Simulation summary

| Formula | Case | Functional | Remark | Transition-state energy relative to the isolated neutral site and gas-phase H₂ [eV] | Energy of the reaction-path end point relative to the neutral site and H₂ at infinite separation [eV] |
|---|---|---|---|---|---|
| O vacancy near the interface of amorphous Al₂O₃ on cubic bixbyite In₂O₃(001) | 4.7 Å into the bixbyite In2O3 from interface 1, total charge 0, reaction: the O vacancy + H2 → 2 H on its cations | RPBE | one path at one site in one model; an end point may not be fully relaxed; not checked against measurements | 2.31 | 1.16 |